DFT results

Cu4HfTe4 (I-42m); r2SCAN+rVV10 shifted to the HSE06 gap; refractive index at long wavelengths 3.05; electronic permittivity 9.31; refractive index at 589 nm 3.56; birefringence at long wavelengths 0.029; birefringence at 589 nm 0.024; onset of direct absorption at 1 per μm 2.27 eV